Calculations on substitutional Zn (Zn_Si) in Si (silicon) (charge -1, spin 1/2, about Cs symmetry) with PBEsol on HSE06 geometries yield a net spin magnetization summed over all Si sites of 0.91 electrons and a net spin magnetization summed over all Zn sites of 0.09 electrons.